Calculated properties

* model SiOCH: methylated a-SiO₂, 2.8 Si-CH₃ nm⁻², 1.4 OH nm⁻², phenol adsorbed, at a gas pressure of 10 Pa, in a 1.45 nm² simulation cell: transition-state theory on HSE06-D3(BJ)//r2SCAN+rVV10 (remark: not checked against measurements; one patch of a glass that a learned potential made; the slab may have a lower form) common logarithm of the fraction of sites occupied by the intact molecule at equilibrium at 250 °C, disregarding reactions -5.2